DFT results

At the r2SCAN level, SrIrAs2 [Cmcm] shows a second-order elastic constant C44 of 22.4 GPa, a second-order elastic constant C55 of 34.7 GPa and a second-order elastic constant C66 of 40.7 GPa.

According to r²SCAN+rVV10, Cs8Au3Br4 [C2/m] has a second-order elastic constant C44 of 1.9 GPa, a second-order elastic constant C55 of 2.1 GPa, a second-order elastic constant C66 of 2.0 GPa, a second-order elastic constant C15 of 0.1 GPa, a second-order elastic constant C25 of 0.2 GPa and a second-order elastic constant C35 of 0.3 GPa.

At the r²SCAN+U level, NiCrV4O12 [P1] shows a second-order elastic constant C24 of 4.5 GPa, a second-order elastic constant C25 of -6.6 GPa, a second-order elastic constant C26 of 18.2 GPa, a second-order elastic constant C34 of 0.7 GPa, a second-order elastic constant C35 of 11.4 GPa and a second-order elastic constant C36 of -8.8 GPa.

At the r2SCAN level, MgPd3As [C2/m] shows a second-order elastic constant C11 of 185 GPa, a second-order elastic constant C12 of 111 GPa, a second-order elastic constant C13 of 87.4 GPa, a second-order elastic constant C22 of 169 GPa, a second-order elastic constant C23 of 102 GPa and a second-order elastic constant C33 of 160 GPa.

According to r2SCAN, CoIr [Pnma] has a second-order elastic constant C11 of 485 GPa, a second-order elastic constant C12 of 172 GPa, a second-order elastic constant C13 of 182 GPa, a second-order elastic constant C22 of 489 GPa, a second-order elastic constant C23 of 174 GPa and a second-order elastic constant C33 of 389 GPa.

According to r2SCAN, NiCo4S8 [F-43m] has a second-order elastic constant C11 of 128 GPa, a second-order elastic constant C12 of 47.8 GPa and a second-order elastic constant C44 of 44.1 GPa.

At the r²SCAN+rVV10 level, C8H12N2O4S2Zn [P21] shows a second-order elastic constant C11 of 24.9 GPa, a second-order elastic constant C12 of 8.9 GPa, a second-order elastic constant C13 of 13.8 GPa, a second-order elastic constant C22 of 34.9 GPa, a second-order elastic constant C23 of 23.2 GPa and a second-order elastic constant C33 of 34.9 GPa.

According to r2SCAN, Ta3V3Rh2 [R32] has a second-order elastic constant C11 of 376 GPa, a second-order elastic constant C12 of 152 GPa, a second-order elastic constant C13 of 173 GPa, a second-order elastic constant C33 of 352 GPa, a second-order elastic constant C44 of 135 GPa and a second-order elastic constant C14 of 33.9 GPa.

According to r2SCAN, Hf8C4N3 [C2/m] has a second-order elastic constant C11 of 476 GPa, a second-order elastic constant C12 of 123 GPa, a second-order elastic constant C13 of 124 GPa, a second-order elastic constant C22 of 466 GPa, a second-order elastic constant C23 of 123 GPa and a second-order elastic constant C33 of 468 GPa.

At the r2SCAN level, Ag2BiF6 [C2/m] (remark: elastically unstable) shows a second-order elastic constant C11 of 114 GPa, a second-order elastic constant C12 of 37.7 GPa, a second-order elastic constant C13 of 60.1 GPa, a second-order elastic constant C22 of 75.4 GPa, a second-order elastic constant C23 of 40.9 GPa and a second-order elastic constant C33 of 98.0 GPa.

According to r²SCAN+rVV10, C2H2N8O3Pb [C2/c] has a second-order elastic constant C44 of 9.3 GPa, a second-order elastic constant C55 of 48.8 GPa, a second-order elastic constant C66 of 13.4 GPa, a second-order elastic constant C15 of 0.5 GPa, a second-order elastic constant C25 of 5.0 GPa and a second-order elastic constant C35 of -2.0 GPa.

At the r2SCAN level, BaPt2Zn2 [I4/mmm] shows a second-order elastic constant C11 of 124 GPa, a second-order elastic constant C12 of 57.5 GPa, a second-order elastic constant C13 of 83.0 GPa, a second-order elastic constant C33 of 126 GPa, a second-order elastic constant C44 of 37.3 GPa and a second-order elastic constant C66 of 22.6 GPa.

According to r2SCAN, Ba3Mg3Al8 [Immm] has a second-order elastic constant C11 of 94.9 GPa, a second-order elastic constant C12 of 33.1 GPa, a second-order elastic constant C13 of 20.2 GPa, a second-order elastic constant C22 of 72.2 GPa, a second-order elastic constant C23 of 20.8 GPa and a second-order elastic constant C33 of 81.5 GPa.

According to r²SCAN+rVV10, Zr(NH3)F4 [P-1] has a second-order elastic constant C11 of 68.5 GPa, a second-order elastic constant C12 of 27.9 GPa, a second-order elastic constant C13 of 23.9 GPa, a second-order elastic constant C22 of 97.4 GPa, a second-order elastic constant C23 of 22.6 GPa and a second-order elastic constant C33 of 65.8 GPa.

At the r²SCAN+rVV10 level, C20H34N4O18U2 [P-1] shows a second-order elastic constant C24 of -0.3 GPa, a second-order elastic constant C25 of 0.2 GPa, a second-order elastic constant C26 of 1.8 GPa, a second-order elastic constant C34 of 0.5 GPa, a second-order elastic constant C35 of -6.3 GPa and a second-order elastic constant C36 of -4.0 GPa.

At the r²SCAN+U level, CaFeV(P2O7)2 [P1] shows a second-order elastic constant C11 of 145 GPa, a second-order elastic constant C12 of 49.3 GPa, a second-order elastic constant C13 of 32.5 GPa, a second-order elastic constant C22 of 158 GPa, a second-order elastic constant C23 of 48.4 GPa and a second-order elastic constant C33 of 79.5 GPa.

At the r2SCAN level, SrAg2GeS4 [I222] shows a second-order elastic constant C11 of 109 GPa, a second-order elastic constant C12 of 45.8 GPa, a second-order elastic constant C13 of 37.9 GPa, a second-order elastic constant C22 of 57.4 GPa, a second-order elastic constant C23 of 32.2 GPa and a second-order elastic constant C33 of 58.2 GPa.

According to r²SCAN+rVV10, BiInSe2 [C2/m] has a second-order elastic constant C44 of 21.0 GPa, a second-order elastic constant C55 of 6.1 GPa, a second-order elastic constant C66 of 2.3 GPa, a second-order elastic constant C15 of 12.0 GPa, a second-order elastic constant C25 of -0.6 GPa and a second-order elastic constant C35 of 2.9 GPa.

At the r²SCAN+U+rVV10 level, FeGeF4 [C2/c] shows a second-order elastic constant C46 of -7.9 GPa.

At the r2SCAN level, LaTi2Ga4 [I4/mmm] shows a second-order elastic constant C11 of 184 GPa, a second-order elastic constant C12 of 68.7 GPa, a second-order elastic constant C13 of 44.0 GPa, a second-order elastic constant C33 of 151 GPa, a second-order elastic constant C44 of 9.3 GPa and a second-order elastic constant C66 of 65.6 GPa.

At the r2SCAN level, wadeite-type Rb2SnSi3O9 shows a second-order elastic constant C11 of 141 GPa, a second-order elastic constant C12 of 30.9 GPa, a second-order elastic constant C13 of 52.9 GPa, a second-order elastic constant C33 of 180 GPa and a second-order elastic constant C44 of 44.3 GPa.

According to r2SCAN, SrCuSbOSe2 [P21/m] has a second-order elastic constant C11 of 96.1 GPa, a second-order elastic constant C12 of 33.3 GPa, a second-order elastic constant C13 of 33.3 GPa, a second-order elastic constant C22 of 107 GPa, a second-order elastic constant C23 of 33.5 GPa and a second-order elastic constant C33 of 73.7 GPa.

At the r2SCAN level, MgPtIn2 [Cmcm] shows a second-order elastic constant C44 of 18.7 GPa, a second-order elastic constant C55 of 55.6 GPa and a second-order elastic constant C66 of 30.5 GPa.

At the r²SCAN+U level, MgV6O15 [Cm] shows a second-order elastic constant C44 of 40.7 GPa, a second-order elastic constant C55 of 32.7 GPa, a second-order elastic constant C66 of 45.2 GPa, a second-order elastic constant C15 of -12.7 GPa, a second-order elastic constant C25 of -11.9 GPa and a second-order elastic constant C35 of -6.2 GPa.